Simulation summary

## rock-salt TiN (Fm-3m), (001) surface, 19.1 Å film
WC results
remark: doubtful: it includes the strain energy of another functional's geometry
surface energy: 1.5 J/m²

## HfTa2O6 (No. 139), (100) slab, 3.5 Å film
DFT-PBEsol results
surface energy: 0.9 J/m²

## TiVC2 (No. 123), (110) slab, 10.5 Å film
DFT (LDA) results
remark: doubtful: it includes the strain energy of another functional's geometry
surface energy: 1.9 J/m²

## ordered Sc0.5In0.5N (No. 123), (110) slab, 6.8 Å film
DFT-PBEsol results
surface energy: 1.1 J/m²

## TiMoN (No. 74), (110) slab, 5.9 Å film
DFT-PBEsol results
surface energy: 2.9 J/m²

## WReCo2P2 (No. 31), (100) slab, 7.6 Å film
SevenNet-l3i5 (machine-learned potential) results
surface energy: 1.9 J/m²

## Mg2ZnO3 (No. 164), (11-20) slab, 6.0 Å film
rigid-ion Morse (force field) results
surface energy: 2.0 J/m²

## AuCu3Sn4 (P-3m1), (10-10) surface, 3.6 Å film
DFT-PBE results
remark: doubtful: it includes the strain energy of another functional's geometry
surface energy: 0.6 J/m²

## matlockite PbFCl, (100) slab, 6.0 Å film
DFT (LDA) results
surface energy: 0.5 J/m²

## Ag2ZnSnO4 (No. 12), (010) slab, 6.4 Å film
MACE-MPA-0 (machine-learned potential) results
surface energy: 0.7 J/m²

## KYS2 (No. 166), (11-20) slab, 6.1 Å film
DFT-PBEsol results
remark: doubtful: it includes the strain energy of another functional's geometry
surface energy: 0.8 J/m²

## gupeiite (Fe3Si), (110) slab, 4.0 Å film
SevenNet-l3i5 (machine-learned potential) results
surface energy: 1.8 J/m²

## CsKF2 (P4/mmm), (110) surface, 5.7 Å film
PET-MAD-S 1.6+D3(BJ) (machine-learned potential) results
surface energy: 0.2 J/m²

## C54 TiGe2 (No. 70), (010) slab, 10.7 Å film
r2SCAN+rVV10 results
remark: doubtful: it includes the strain energy of another functional's geometry
surface energy: 1.6 J/m²

## PtCuAl4 (No. 166), (11-20) slab, 4.1 Å film
DFT-PBEsol results
surface energy: 1.5 J/m²

## NaH (Fm-3m), (110) surface, 8.5 Å film
DFT (LDA) results
surface energy: 0.6 J/m²

## NbVC (No. 156), (11-20) slab, 6.1 Å film
DFT-PBE results
surface energy: 3.1 J/m²

## ZrN (P63/mmc), (10-10) surface, 8.2 Å film
DFT-PBEsol results
surface energy: 1.8 J/m²

## Nb2CO (No. 187), (11-20) slab, 9.0 Å film
DFT-PBEsol results
remark: doubtful: it includes the strain energy of another functional's geometry
surface energy: 2.8 J/m²

## WMo6 (No. 12), (001) slab, 10.4 Å film
EAM (force field) results
surface energy: 2.6 J/m²

## 4H hexagonal Ag, (0001) slab, 4.7 Å film
PBE+D3(BJ) results
remark: doubtful: it includes the strain energy of another functional's geometry
surface energy: 1.3 J/m²
measured: Ag (Fm-3m): mean surface energy 1.086 J/m²

## PbSb2O6-type SrSb2O6, (10-11) slab, 7.0 Å film
DFT-PBEsol results
surface energy: 0.9 J/m²

## θ-TaN, (11-20) slab, 13.2 Å film
WC results
remark: doubtful: it includes the strain energy of another functional's geometry
surface energy: 3.7 J/m²

## WTiO4 (Pmma), (100) surface, 5.9 Å film
PET-MAD-S 1.6 (machine-learned potential) results
surface energy: 1.3 J/m²